Calculated properties

formula	space group	case	theory	remark	result
HfI₄···HOSiH₂OSiH₂OH reactant complex on the gas-phase pathway to Hf(OSiH₂OSiH₂OH)I₃ + HI	-	singlet; second reactant: a molecular model of a pair of neighbouring silanols; surface modeled: silica	ωB97X-D3(BJ)	-	Hf–I distance (bond broken in the reaction) 2.80 Å; Hf–I Mayer BO (bond cleaved in the reaction) 0.91; H–O distance (bond broken in the reaction) 0.97 Å; H–O Mayer BO (bond cleaved in the reaction) 0.88; distance between the Hf and O atoms that become bonded in the reaction 2.32 Å; Mayer bond index of the Hf-O bond that the reaction creates 0.36
β-Si₃N₄	-	substitutional As impurity at the Si site (AsSi), net spin 1 μB at charge 0 and 0 μB at charge -1, in a metastable form at charge -1	r2SCAN + one-dimensional multiphonon theory with HSE06 coupling	one charge is never the lowest (negative U); one vibration describes it poorly; other routes probably dominate; depends on where the coupling is taken; such values missed their lab check badly, and real capture can be far faster	σp(T = 300 K) for direct multiphonon capture of a hole at a defect of charge -1 1.7e-18 cm²
gaseous Sn(OMe)⁻	-	triplet, anion of: methoxotin	ωB97X-D3(BJ)	-	net atomic charge of tin in the Hirshfeld scheme -0.52 e; q_Hirshfeld(OMe) -0.48 e; Hirshfeld spin density on Sn 1.85; Hirshfeld spin population of the methoxide ligand 0.15
W(110) whose terrace holds 3.5 Cl atoms per nm²	-	etch step *WO + *Cl → WOCl(g) (the W is an adatom, and takes Cl from the terrace), 1.13 nm² cell	transition-state theory on rev-vdW-DF2//r2SCAN+rVV10	not checked against measurements; the products lie above the transition state	log10 of the rate coefficient for barrier crossing in s⁻¹ at 25 °C 4.4; log10 of the rate coefficient for barrier crossing in s⁻¹ at 250 °C 8.0; log10 of the rate coefficient for barrier crossing in s⁻¹ at 600 °C 10.0
beta-Ga₂O₃	C2/m	substitutional Te impurity at the O site (TeO), on the O site with 3 Ga neighbours at a mean 1.91 Å, net spin 1 μB at charge +3 and 0 μB at charge +2	DD-r2SCAN	one charge is never the lowest (negative U); the host also self-traps holes; such values missed their lab check	full width at half maximum of the emission band at 0 K for hole capture at charge +2 0.46 eV
one extra Al atom in porous carbon-doped silicon oxide (SiCOH) with two methyl groups for each three Si	-	Fermi level at mid-gap	PBEsol on r2SCAN geometries	not checked against measurements; the glass is a bond-switching model	energetically favoured charge state 1 e
gas-phase reaction Si(OCH3)3(CH2CH2CH3) + Si(CH3)(OSiH3)3 → Si(CH3)(OCH3)2(CH2CH2CH3) + Si(OCH3)(OSiH3)3	-	second reactant: a molecular model of a methyl; surface modeled: a low-k organosilicate	r2SCAN-D4//ωB97X-D3(BJ)	not checked against measurements	H(TS) − H(separated reactants) at 298 K on the singlet (S = 0) surface 198.4 kJ/mol
vanadium on Mo's site beside a vacancy of S in free-standing monolayer 2H-MoS2	-	-	r2SCAN+rVV10	a lower bound, as the guest's own compounds aren't counted; not checked against measurements	ΔEf, neutral charge state, Mo-rich, V supplied by bcc V 1.48 eV; ΔEf, neutral charge state, S-rich, V supplied by bcc V 0.09 eV
amorphous hydrogenated silicon carbonitride (a-SiCN:H) containing 39 at.% hydrogen (Si₃₆N₂₂C₂₈H₅₄ model)	-	reaction Si-CH3 + NH3 → Si-NH2 + CH4 of one molecule with one Si-CH3 bond, at one 1.87 Å bond picked as typical, with the attacked Si bonded to 2 N and 2 C, and the leaving C to 3 H and 1 Si at angles of 110°, 111° and 113° to the bond	transition-state theory on r2SCAN+rVV10	not checked against measurements; the glass is a bond-switching model; no tunnelling or back reaction	log10 of the pre-exponential factor in s⁻¹ at 25 °C, including the zero-point contribution 15.1; log₁₀ k (k in s⁻¹, from the reactant complex, 400 °C) 0.6; decadic logarithm of the rate in s⁻¹, normalised per bond, with the dissolved molecules in equilibrium with 1 bar of gas at 400 °C -9.8; log10 of the pre-exponential factor in s⁻¹ at 400 °C, including the zero-point contribution 13.8; log₁₀ k (k in s⁻¹, from the reactant complex, 900 °C) 5.9; decadic logarithm of the rate in s⁻¹, normalised per bond, with the dissolved molecules in equilibrium with 1 bar of gas at 900 °C -3.2
aqueous conversion of [SbF4(H2O)]⁻ (distorted square pyramidal, singlet) to [SbF4]⁻ (seesaw, singlet)	-	balanced by liquid water	r2SCAN-D4/SMD//B3LYP-D4 with no outer waters	not checked against measurements	standard Gibbs free energy change at 25 °C -13.9 kJ/mol
elementary step H₂* → 2 H* on Ti₅Si₃(0001) with mixed Si/Ti termination	-	-	rev-vdW-DF2	not checked against measurements; the program warned about an electronic state	ΔE of reaction with adsorbates at infinite separation -2.30 eV
amorphous In-Ga-Zn-O (In:Ga:Zn = 1:3:2)	-	Ga atom (bonded to 4 O at 1.81 to 1.87 Å) (the higher in coupling of 2 such), defect-free, quenched sample 4	LAK on r2SCAN geometries	such values missed their lab check; a learned potential made the glass	⁷¹Ga quadrupole coupling constant (C_Q) 19.3 MHz
monoclinic HfO₂	P2₁/c	substitutional Al impurity at the Hf site (AlHf), charge +1, spin 1, about C1 symmetry, nucleus: O with 1 Al at 1.99 Å and 3 Hf at 2.20 to 2.55 Å, 3.07 Å from the atom with the most spin	DD-PBE0 on HSE06 geometries	a lower, rearranged state exists	isotropic part of the ¹⁷O hyperfine tensor -7.49 MHz; anisotropic part b of the ¹⁷O hyperfine interaction (A∥ = a_iso + 2b) -7.28 MHz; quadrupolar coupling constant χ of oxygen-17 -1.99 MHz; site spin magnetisation (Voronoi-cell integration) 0.087 electrons
hydroxylated h-La₂O₃(0001) with 10.0 OH/nm²	-	reaction O-H* + Ta(NtBu)(NEt2)3 → O-Ta(NtBu)(NEt2)2* + HNEt2 (first ligand exchange), 1.20 nm² cell	rev-vdW-DF2//r2SCAN+rVV10	not checked against measurements; includes a rearrangement after desorption	desorption energy of the gaseous product -0.62 eV
an extra Cu atom in amorphous Al3O3N	-	charge +1, Fermi level at mid-gap, mean over cells' lowest sites	DD-PBE0 on r2SCAN geometries	not checked against measurements; a learned potential made the glass; the glass settled further in some cells	solution energy relative to a free copper atom -2.32 eV
yttrium aluminum garnet (Y₃Al₅O₁₂)	-	substitutional N impurity at the O site (NO), in the growth that favours it most, with chemical potentials relative to the elements of -1.03 eV for N and -4.18 eV for O	r2SCAN with HSE06 band edges	not checked against measurements	defect formation energy at the valence band maximum (q = +3) -1.39 eV; defect formation energy at the valence band maximum (q = +2) -0.56 eV; defect formation energy at the valence band maximum (q = +1) 0.86 eV; defect formation energy at the valence band maximum (q = 0) 2.53 eV; defect formation energy at the valence band maximum (q = -1) 5.38 eV; formation energy with the Fermi level at midgap 2.25 eV
gas-phase DEA reaction ZnCl(NSi₂H₆) + e⁻ → Zn(NSi₂H₆) + Cl⁻	-	-	r2SCAN-D4//ωB97X-D3(BJ)	not checked against measurements	thermochemical threshold at 0 K 0.91 eV
polar orthorhombic HfO₂ (space group 29) with cation-site Ba at 6.25% and compensating O vacancies on 3.12% of the O sublattice	-	(001) film at +2% biaxial strain, one quasi-random Hf30Ba2O62 cell, single domain, axis 1 the long one and 3 along the polarization as counted from fluorite	LDA	not checked against measurements	clamped-film piezoelectric coefficient d33,f along the film normal -6.70 pm/V
gaseous ZnMePh	-	name: methyl(phenyl)zinc	PBE0-D3(BJ)//ωB97X-D3(BJ)	not checked against measurements	vertical IP 8.82 eV; adiabatic ionisation potential (AIP) 8.41 eV
Ta₄N₃	I4/mmm	substitutional Ni impurity at the Ta site (NiTa), an ordered alloy, the lowest of the inequivalent sites	PBEsol on r2SCAN geometries	not checked against measurements	dissolution energy of Ni with elemental bulk Ni and Ta as reference states 1.78 eV
quartz (SiO₂)	P3₂21	Cu interstitial defect (Cuᵢ), charge +2, spin 1/2, about C1 symmetry, nucleus: Cu with 4 O at 1.89 to 2.26 Å, part of the defect and with the most spin	r2SCAN on HSE06 geometries	not checked against measurements	CQ(⁶³Cu) -68.8 MHz
gas-phase reaction BEt3 → BHEt2 + C2H4	-	-	CCSD(T)//ωB97M-V	the same calculation in ωB97M-V missed its lab check	enthalpy of activation, ΔH‡, at T = 298 K for one step 140.1 kJ/mol
N at a subsurface interstitial site of Rh(111)	-	the most weakly bound atom of an adsorbed layer of 5.3 N atoms/nm² (3 per cell), with the others left on the surface, most stable site up to 2.15 Å deep	BEEF-vdW on rescaled rev-vdW-DF2 geometries	the same calculation in rev-vdW-DF2 missed its lab check on pure metals	energy referenced to nitrogen adsorbed on the surface 1.30 eV
2H-AlN	-	O-B pair (ON–BAl), charge -1	r²SCAN	such values missed their lab check, which had only other elements	Al 2p binding-energy shift from the defect-free crystal in the initial-state approximation (average of 3 atoms 2.6 Å from the defect center) -0.08 eV; aluminum 2p initial-state chemical shift in binding energy, referenced to the perfect lattice and averaged over the 2 atoms in the lower-valued of 2 distinct sets lying 3.5 Å from the centre of the defect -0.92 eV; aluminum 2p initial-state chemical shift in binding energy, referenced to the perfect lattice and averaged over the 2 atoms in the higher-valued of 2 distinct sets lying 3.5 Å from the centre of the defect -0.48 eV; initial-state ΔBE(Al 2p) vs. defect-free crystal (single atom at r = 4.8 Å from defect center) -0.60 eV; initial-state ΔBE(Al 2p) vs. defect-free crystal (single atom at r = 6.0 Å from defect center) -0.62 eV
α-PbO₂-like TiO₂ with 2 Ti → Y and 1 O vacancy per 16-formula-unit cell	-	lowest arrangement found, stress-free, space group P1	r2SCAN+rVV10	not checked against measurements; the α-PbO2-type cell is partly reconstructed; the α-PbO2-type cell's phonons weren't tested	⟨Ti–X⟩ bond length 1.924 Å; CN_eff(Ti) 5.2; ⟨Y–X⟩ bond length 2.315 Å; CN_eff(Y) 6.6
excess Zn atom in non-crystalline TiO₂	-	charge +2, Fermi level at mid-gap, mean over cells' lowest sites	HSE06 on r2SCAN geometries	not checked against measurements; a learned potential made the glass	solution energy relative to a free zinc atom -4.14 eV
gas-phase DEA pathway from CF₂ClCF₂Cl to Cl plus a CF₂ClCF₂⁻ ion consisting of weakly bound subunits	-	parent molecule: 1,2-dichlorotetrafluoroethane	r2SCAN-D4//ωB97X-D3(BJ)	not checked against measurements	thermochemical threshold at 0 K 1.23 eV
strontium-doped tetragonal HfO₂ (space group P42/nmc) with Sr on 9.38% of its cation sites and compensating vacancies on 4.69% of its O sites	-	stress-free, one quasi-random Hf29Sr3O61 cell	LDA	not checked against measurements; the tetragonal cell is distorted, and is tetragonal only on average	calculated band-gap energy (counting any defect levels) 4.14 eV
an isolated pair of neutral Br and Sb atoms	-	lowest electronic state found, positive if the Sb end is positive	scalar-relativistic r2SCAN	-	dipole at 0.7 Å internuclear separation -3.30 D; dipole at 0.8 Å internuclear separation -2.82 D; dipole at 0.9 Å internuclear separation -2.42 D; dipole at 1 Å internuclear separation -2.32 D; dipole at 1.1 Å internuclear separation -2.40 D; dipole at 1.2 Å internuclear separation -2.52 D
gaseous HfH⁻	-	anion of: hafnium monohydride	ωB97M-V//ωB97X-D3(BJ)	-	2S+1 (ground state) 3
Nb in place of one Co atom 3.8 Å below the Si-terminated CoSi2(111) surface	-	Nb relaxes off the site	rev-vdW-DF2	-	perpendicular height of niobium measured from the outermost atoms of the clean surface -2.91 Å; Δr(Nb) relative to the lattice site 0.87 Å; Nb–Si nearest-neighbour distance 2.47 Å; Bader charge of the niobium atom 0.73 e; largest shift in a host atom's position 1.15 Å
amorphous Al₂O₃ surface with OH at an areal density of 7.2 nm⁻²	-	Cl atom (bonded to Hf; accepting an H bond from O; Cl-Hf 2.50 Å) of intact adsorbed HfCl4, coverage 0.90 per nm²	HSE06 ΔSCF on r2SCAN+rVV10 geometries	not checked against measurements; one small patch, and a learned potential made the glass; the surface is metastable, as it has a lower form; a bond of the surface opens	Cl 2p3/2 XPS chemical shift referenced to the Cl atom bonded to Hf in the free HfCl₄ molecule -2.69 eV